First-principles data

tin(IV) sulfide (SnS$_2$) (P4$_2$/mnm) / r2SCAN / V/N 24 Å³ per atom
FeWN$_2$ (P6$_3$/mmc), transition: Néel / PBE force theorem / Curie-Weiss temperature Θ$_{CW}$ from force-theorem exchange parameters -97 K
CsMoF$_3$ (P4/mmm) / r2SCAN+U / magnetic moment per atom 0.0 Bohr magnetons per atom
GdHO (Pnma) / PBE / formation energy per atom -2.2 eV per atom
TlFeF4 (Ama2) / PBE / calculated E$_g$^dir 1.69 eV
KNi4S4 (I4/m) / r2SCAN / formation energy per atom -0.6 eV per atom
Cs$_2$Mn$_3$Te$_4$ (Ibam) / r2SCAN / formation energy per atom -1.0 eV per atom
Gd2YbSnC (P4/mmm) / r2SCAN / highest magnetic moment on any atom 6.96 μB / net magnetization 1.37 T / modulus of the electron spin polarization P(E$_F$) 92 % / energy advantage of parallel spin alignment over the best alternative arrangement 1 meV per magnetic atom